Simulation summary

## a free-standing (100) film of 8 cation layers cut from tetragonal (P42/nmc) Hf0.5Zr0.5O2, indexed on a 3.6 × 3.6 × 5.2 Å cell, Hf and Zr in alternate planes, bare
HSE06 on r2SCAN+rVV10 geometries results
remark: not checked against measurements; the film left that phase as it relaxed, and what it became depends on the search
excess energy per surface area (mean of both faces, relative to the crystal): 1.164 J/m²
energy relative to the bulk monoclinic (P21/c) phase: 461.3 meV per cation
magnitude of the difference between its faces' vacuum levels: 0.00 eV

## H-transfer step from adsorbed CH3CH2CH2 to the Ir(211) surface, CH3CH2CH2* → CH3CHCH2* + H*
harmonic transition-state theory on RPBE//rev-vdW-DF2 results
log10 of the forward rate constant in s⁻¹ (200 °C): 10.2
log10 of the forward rate constant in s⁻¹ (300 °C): 10.6
log10 of the forward rate constant in s⁻¹ (400 °C): 10.9
log10 of the backward rate constant in s⁻¹ (300 °C, per site at unit coverages): 4.8